DFT results

Task: estimate the HISS result for CrMoV2 in Fm-3m (+1.5% axial strain in the [110] direction).
Answer: volume 12.8 Å³ per atom

Task: estimate the r²SCAN result for AgLi3Ba4Sb4 in Imm2.
Answer: energy of formation -1.10 eV per atom

Q: What does GW (G0W0@HSE06) give for Na3As-type Na3Sb?
A: The theoretical smallest direct gap is 1.409 eV.
In the lab, it shows a band gap of 1.1 eV (hexagonal, n-type photocathode).

Task: estimate the LDA result for Mg2BaO3 in Immm.
Answer: theoretical smallest direct gap 3.433 eV

Q: What does r²SCAN give for Rb2YScSe4 in P2/m (-1.2% uniaxial strain along [001])?
A: The longest distance from Sc to its first shell of neighbours is 2.782 Å and the mean transverse strain is 0.287 %.

Task: estimate the GGA-PBEsol result for Nb4TiTaSi4 in P4/m (ε_biax = +1% in the (001) plane) (remark: without LO-TO splitting).
Answer: top optical phonon 469 cm⁻¹

Task: estimate the SCAN0 result for AlWO4 in C2/m.
Answer: theoretical band gap 3.33 eV

Task: estimate the GGA-PBEsol result for ordered Na0.5Li1.5BF5 in C2/m.
Answer: lowest optical phonon at the zone centre (negative if imaginary) -72.45 cm⁻¹